With r2SCAN ΔSCF on r2SCAN+rVV10 geometries, we obtain for a surface Ge atom (bonded to 3 Ge, and to O of the adsorbate; 3.2 Å below the adsorbate-free surface's top heavy atom) beside reacted O3 (split into O (on Ge) and O2 (on Ge)) on bare Ge(100), with buckled dimers (p(2×2)) (coverage 0.78 per nm²) (remark: a 3p hole stands in for the 3d one; other products may be lower) an E$_B$(Ge 3d5/2) (adsorbate-free surface E$_{vac}$ = 0, calibrated to one experimental line) of 34.40 eV, a Ge 3d5/2 binding energy shift relative to the substrate peak of 0.60 eV, an initial-state term of ΔE$_B$(Ge 3d5/2) relative to the substrate line of 0.47 eV and a core-hole screening contribution to the Ge 3d5/2 BE shift relative to the substrate signal of 0.13 eV.